Simulation summary

Ti3Te (Pm-3n) by PET-OMAD-S (machine-learned potential) => ΔHf -0.45 eV atom⁻¹
ordered Sn0.1Ge0.3Si0.6 (I-4m2), uniaxial [110] strain of -1% by GFN1-xTB (tight binding) => softest optical mode frequency at q = 0 (negative if unstable) 41.02 cm-1
Ag3AlGa2O6 (C2/m), uniaxial [001] strain of -1% by DD-r²SCANH => calculated Eg^dir 2.995 eV
BeHg3S4 (P-43m) by r²SCAN+SOC => average electron effective mass 0.12 m₀
CdGaSbSe (R3m) by r2SCAN meta-GGA => average electron effective mass 0.05 m₀
LiScNiSn (F-43m) by HSE06 hybrid DFT => calculated Eg^dir 1.145 eV, hole conductivity effective mass (directional harmonic mean) 0.289 m₀
Zr4Cu3PdAl4 (P2/m) by SevenNet-l3i5 (machine-learned potential) => ΔHf -0.51 eV atom⁻¹
NbMoSe3Te (P3m1), under biaxial strain of -1% in the (0001) plane by MS1 => electronic density of states near the Fermi level (within about 0.2 eV) 0.512 states/eV per atom
Sc2HfCdC (P4/mmm) by PET-OMAD-S (machine-learned potential) => arithmetic mean of the Voigt and Reuss shear moduli 75.00 GPa, E_Hill 182.9 GPa, second-order elastic constant C11 202.0 GPa, second-order elastic constant C12 49.87 GPa, second-order elastic constant C13 55.73 GPa, second-order elastic constant C33 258.8 GPa
PdAl (P213) by TM => calculated E_gap 0.00 eV
YZr2Ni (P4mm) by DFT-LDA => ΔHf -0.18 eV atom⁻¹
CuSi (Pm-3m) by RPA@r²SCAN => ΔHf 0.42 eV atom⁻¹
AgHgSc2Au4Si4 (Imm2) by r2SCAN meta-GGA => ΔHf -0.34 eV atom⁻¹
CuMoO4-III (P-1), -1.5% biaxial strain in the (010) plane by r2SCAN meta-GGA (remark: not the ground state; without LO-TO splitting) => highest-frequency Γ mode without LO–TO splitting 880 cm-1
LuScIn2N4 (R-3m) by r2SCAN meta-GGA => softest optical mode frequency at q = 0 (negative if unstable) 89.54 cm-1, average lattice thermal conductivity at 300 K 9.557 W/(m K), phonon thermal conductivity κph in the plane normal to c at 300 K 10.95 W/(m K), lattice thermal conductivity κL along c at 300 K 6.764 W/(m K), orientation-averaged phonon thermal conductivity at 300 K for isotopically pure material 9.569 W/(m K)
ZrTa2Nb3 (P4/mmm) by MS1 => electronic density of states near the Fermi level (within about 0.2 eV) 1.464 states/eV per atom
SrPb3Se4 (Cmmm) by SCAN => cell volume per atom 29.7 Å³ per atom
D022-Mn3Ga, uniaxial [001] strain of +1% by optB88-vdW => total magnetic moment per atom 0.45 μB per atom [experimental value: unstrained Mn3Ga (D022, I4/mmm): saturation moment per atom = 0.26 μB]
YTaN2 (R-3m) by PET-OMAD-S (machine-learned potential) => ΔHf -1.62 eV atom⁻¹
Mg2Y3Sc (P4/mmm) by MS-PBEl => ΔHf -0.05 eV atom⁻¹
Hf2Ta3VC6 (P3m1) by r2SCAN meta-GGA => cell volume per atom 11.2 Å³ per atom
Ag2Zn3 (R-3m) by HSE06 hybrid DFT => ΔHf -0.05 eV atom⁻¹
ordered Si0.5Sn0.5 (Cm) by DFT (PBEsol) => a 10.37 Å, b-axis length 10.66 Å, lattice parameter c 3.051 Å, volumetric mass density 5.779 g/cc, average distance from each atom to its closest neighbor 2.611 Å, ∠(a, c) of the conventional cell 90.00 °
LaPtAsO6 (P312) by DFT (PBEsol) => hole conductivity effective mass (directional harmonic mean) 2.396 m₀, arithmetic mean of the Voigt and Reuss shear moduli 56.65 GPa, E_Hill 152.2 GPa, second-order elastic constant C11 273.8 GPa, second-order elastic constant C12 158.1 GPa